DFT results

RPBE//r2SCAN+rVV10 run on α-cristobalite SiO2(101) surface with a single-silanol density of 4.9 nm⁻², reaction O-H* + HfI4 → O-HfI3* + HI (first ligand exchange), surface cell area 1.63 nm² (remark: r2SCAN+rVV10 missed its lab check on barriers; a lower path may exist) finished: barrier of the reverse reaction, largest rise from a local minimum to a saddle point = 0.94 eV